Crystal	Symmetry	Method	Remark	Direction-averaged hole mass m_h (harmonic mean) [m_e]
CaIn2Se4	P-42m	HSE06	doubtful	1.605